Task: estimate the r2SCAN meta-GGA result for the AlY2(100) surface (space group Pnma) (top layer half a plane of Y, then Y).
Answer: work function φ 2.66 eV

Task: estimate the r2SCAN+rVV10 result for the (112) surface of BaCuAgSb2 (space group P4/nmm) (ending in Cu over Sb).
Answer: work function φ 4.05 eV

Task: estimate the r2SCAN meta-GGA result for the SnNi4Sc(110) surface (space group F-43m) (top layer 2 Ni, then ScNi2Sn).
Answer: work function φ 4.20 eV

Task: estimate the r2SCAN meta-GGA result for the Nb3S5(01-1) surface (space group P1) (top layer half a plane of Nb, then 5 S).
Answer: work function φ 4.68 eV

Task: estimate the r2SCAN meta-GGA result for the Pt5Ba(10-11) surface (space group P6/mmm) (top layer Pt, then Pt and BaPt2).
Answer: work function φ 4.61 eV

Task: estimate the r2SCAN meta-GGA result for the (001) surface of Cu2ZnGeTe2S2 (space group Fmm2) (ending in half a plane of Te over 2 Cu).
Answer: work function φ 4.98 eV

Q: What does r2SCAN meta-GGA give for the InCu2SeS2(110) surface (space group Cc) (top layer half a plane of S, then CuSe)?
A: The work function φ is 5.63 eV.

Task: estimate the r2SCAN meta-GGA result for the PbAgLu(10-10) surface (space group P-62m) (top layer Pb, then Lu).
Answer: work function φ 4.27 eV

Task: estimate the r2SCAN meta-GGA result for the SnPt2Tb(0001) surface (space group P6_3/mmc) (top layer Tb, then Pt).
Answer: work function φ 2.26 eV

Task: estimate the r2SCAN meta-GGA result for the (111) surface of Ga4As3N (space group P-43m) (ending in Ga over As3N).
Answer: work function φ 5.45 eV

Task: estimate the r2SCAN meta-GGA result for the Al3Cu2FeZr2Hf(100) surface (space group Amm2) (top layer HfZr2Fe, then Cu2Al3).
Answer: work function φ 4.13 eV

Task: estimate the r2SCAN meta-GGA result for the Mg4BaSi3(100) surface (space group P4/mmm) (top layer Mg2Si2, then BaMg2Si).
Answer: work function φ 4.11 eV

Q: What does r2SCAN meta-GGA give for the Ti2Hf2C3(100) surface (space group C2/m) (top layer C, then Hf)?
A: The work function φ is 5.61 eV.

Q: What does r2SCAN meta-GGA give for the (011) surface of Mg6In5Sn (space group Immm) (ending in In over Mg, In, Mg, In, Mg, In, Mg and In)?
A: The work function φ is 3.95 eV.

Task: estimate the r2SCAN meta-GGA result for the (110) surface of Mg3Ti2Al18 (space group Fd-3m) (ending in 1.5 Al (out of 5 Al) over half a plane of MgTi, 2 Al, 3.5 Al (out of 5 Al) and Mg2TiAl4).
Answer: work function φ 4.26 eV

Task: estimate the r2SCAN meta-GGA result for the (001) surface of Sc2IrPt (space group P4/mmm) (ending in half a plane of Pt over Sc).
Answer: work function φ 4.39 eV

Q: What does r2SCAN meta-GGA give for the Pt3Ca5(110) surface (space group I4/mcm) (top layer 2 Ca, then Pt)?
A: The work function φ is 2.76 eV.

Q: What does r2SCAN meta-GGA give for the SnFeRu2(100) surface (space group Fm-3m) (top layer half a plane of Ru, then FeSn)?
A: The work function φ is 4.18 eV.

Q: What does r2SCAN meta-GGA give for the (0001) surface of PdAuIn2 (space group P-3m1) (ending in Au over In)?
A: The work function φ is 4.67 eV.

Q: What does r2SCAN meta-GGA give for the PbCuDy(10-10) surface (space group P6_3mc) (top layer half a plane of Dy, then CuPb)?
A: The work function φ is 2.63 eV.

Q: What does r2SCAN meta-GGA give for the Al2BaGe2(001) surface (space group I4/mmm) (top layer half a plane of Ba, then Ge)?
A: The work function φ is 1.42 eV.

Q: What does r2SCAN meta-GGA give for the RuCo2ScC(101) surface (space group P4/mmm) (top layer ScCoC, then CoRu)?
A: The work function φ is 3.42 eV.

Q: What does r2SCAN meta-GGA give for the InCuPt2(001) surface (space group P4/mmm) (top layer CuIn, then 2 Pt)?
A: The work function φ is 4.15 eV.

Q: What does r2SCAN+rVV10 give for the SnMgCu2Te4(110) surface (space group I-4) (top layer Te, then CuSn)?
A: The work function φ is 5.10 eV.

Task: estimate the r2SCAN meta-GGA result for the Al2Zn9Ca3(011) surface (space group Immm) (top layer Zn, then Zn and CaZnAl).
Answer: work function φ 3.90 eV

Task: estimate the r2SCAN meta-GGA result for the Cr2VC2(130) surface (space group Cmcm) (top layer V, then C).
Answer: work function φ 4.38 eV

Q: What does r2SCAN meta-GGA give for the D0a Ni3Nb(100) surface (top layer Ni3Nb, then Ni3Nb)?
A: The work function φ is 4.77 eV.

Q: What does r2SCAN meta-GGA give for the Hf3Ge2(110) surface (space group P4/mbm) (top layer Ge, then Hf2Ge2)?
A: The work function φ is 4.50 eV.

Q: What does r2SCAN meta-GGA give for the (0001) surface of shandite-type Ni3Sn2S2 (space group R-3m) (ending in Sn over S)?
A: The work function φ is 4.42 eV.

Task: estimate the r2SCAN meta-GGA result for the Ag4La3Si4(114) surface (space group Immm) (top layer Si, then Si and LaAg).
Answer: work function φ 3.65 eV

Task: estimate the r2SCAN meta-GGA result for the Ca5Si4(001) surface (space group C2/m) (top layer CaSi, then CaSi and CaSi).
Answer: work function φ 3.25 eV

Q: What does r2SCAN meta-GGA give for the Rh3PrC(110) surface (space group Pm-3m) (top layer half a plane of Rh, then PrRhC)?
A: The work function φ is 3.54 eV.